DFT results

Calculations on rhombohedral Zr3Ni8Cu (R3m, No. 160) with DFT (r2SCAN) yield a width of hyperbolic range of 0.00 eV and a mean interband ε2 from 800 to 2500 nm of 58.
With DFT (r2SCAN), we obtain for triclinic Ni2Pt (P-1, No. 2) a nearest neighbours (Ni–Ni) of 2.48 Å and a nearest neighbours (Ni–Pt) of 2.52 Å.
With hybrid DFT (HSE06), we obtain for rhombohedral NaLi6BiO6 (R-3m, No. 166) a calculated band gap of 3.0 eV.
With r²SCAN+rVV10, we obtain for rhombohedral SrCdBiI (R-3m, No. 166) an electrons per atom (filled shells, I 5p) of 5.7 and a band centre from the valence band top (filled shells, I 5p) of -3.21 eV.
Calculations on the Mössbauer hyperfine parameters of 119Sn in trigonal Sc9Sn3N2 (P-3m1, No. 164) with DFT (r2SCAN) yield a mean isomer shift against CaSnO3 or SnO2 of 1.57 mm/s.
Calculations on hexagonal Ba5InGa5 (P-6m2, No. 187) with DFT (r2SCAN) yield an electrons per atom (filled shells, Ba 5p) of 6.0, a band centre from the Fermi level (filled shells, Ba 5p) of -14.34 eV, an electrons per atom (filled shells, In 5s) of 1.6, a band centre from the Fermi level (filled shells, In 5s) of -4.68 eV, an electrons per atom (filled shells, In 5p) of 3.6 and a band centre from the Fermi level (filled shells, In 5p) of -0.59 eV.
Calculations on K4Re2OCl10 (I4/mmm) with r²SCAN+rVV10 yield a magnetic moment of 0.0 μB/atom.
With r²SCAN+rVV10, we obtain for hexagonal K6NbAs4 (P63mc, No. 186) a site moments (Nb) of -0.10 μB.
Calculations on tetragonal Ti5CrIr4 (P4/mmm, No. 123) with DFT (r2SCAN) yield an electrons per atom (filled shells, Ti 3d) of 2.8, a band centre from the Fermi level (filled shells, Ti 3d) of -2.89 eV, an electrons per atom (filled shells, Cr 3d) of 5.3, a band centre from the Fermi level (filled shells, Cr 3d) of -1.50 eV, an electrons per atom (filled shells, Ir 5d) of 8.0 and a band centre from the Fermi level (filled shells, Ir 5d) of -4.01 eV.
With DFT (r2SCAN), we obtain for tetragonal CaAg4In4 (I4/m, No. 87) a colour CIELAB (L*) of 89, a colour CIELAB (a*) of -3, a colour CIELAB (b*) of -1 and a colour CIELAB (C*) of 3.
Calculations on monoclinic Na2PuSbSe4 (P2/m, No. 10) with r²SCAN+rVV10 yield a volume of 26 Å³/atom.
With DFT (r2SCAN), we obtain for tetragonal UPS (P4/nmm, No. 129) a mean Bader charge (U) of 1.86 e, a mean Bader charge (P) of -0.66 e and a mean Bader charge (S) of -1.20 e.
With r²SCAN+rVV10, we obtain for triclinic C15H8Cl2Fe2O7 (P-1, No. 2) a nearest neighbours (H–C) of 1.08 Å, a nearest neighbours (C–O) of 1.14 Å, a nearest neighbours (C–C) of 1.42 Å, a nearest neighbours (C–Cl) of 1.74 Å and a nearest neighbours (Fe–C) of 1.76 Å.
With DFT (r2SCAN), we obtain for Y4PdPt3 (Pmm2) a states at the Fermi level per eV per atom of its element (Y 4d) of 0.84, a states at the Fermi level per eV per atom of its element (Pd 4d) of 0.11 and a states at the Fermi level per eV per atom of its element (Pt 5d) of 0.13.
With DFT (r2SCAN), we obtain for tetragonal Y4NS3 (I4/mmm, No. 139) a wavelength (dip in reflectance) of 420 nm and a reflectance (dip in reflectance) of 6 %.
With r²SCAN+rVV10 shifted to the HSE06 gap, we obtain for monoclinic K2InNpCl6 (C2/m, No. 12) a refractive index at 589 nm (along b) of 1.72, a refractive index at 589 nm (nearly perpendicular to the ab plane) of 1.73 and a refractive index at 589 nm (at 10° from a) of 1.74.
With DFT (r2SCAN), we obtain for WPdPt14 (P4/mmm) a states at the Fermi level per eV per atom of its element (W 5d) of 0.87, a states at the Fermi level per eV per atom of its element (Pd 4d) of 1.24 and a states at the Fermi level per eV per atom of its element (Pt 5d) of 1.20.
Calculations on trigonal KNiInF6 (P-31c, No. 163) with r²SCAN+U yield a magnetisation of 0.16 T.
Calculations on rhombohedral Rb2AmTe3O12 (R-3m, No. 166) with hybrid DFT (HSE06) yield a calculated least direct gap of 3.22 eV.
Calculations on BeIn2Br4 (P21/m) with r²SCAN+rVV10 yield a formation energy of -0.9 eV/atom.
With DFT (r2SCAN), we obtain for Ca2ZnIn (P4/mmm) a resistivity times mean free path along worst axis of 18.9 ×10⁻¹⁶ Ω m².
Calculations on monoclinic C13H12O5 (P21, No. 4) with r²SCAN+rVV10 yield a hole mass (along b) of 8.4 m_e, a hole mass (at 8° from the normal to the bc plane) of 25 m_e and a hole mass (at 8° from c) of 29 m_e.
Calculations on trigonal V3Br7Cl (P3m1, No. 156) with r²SCAN+U+rVV10 yield a site moments (V) of 2.14 μB.
With DFT (r2SCAN), we obtain for monoclinic RbLiCN2 (P2/c, No. 13) an energy above hull of 47 meV/atom, a cohesive energy of 4.52 eV/atom and a density of 2.98 g/cm³.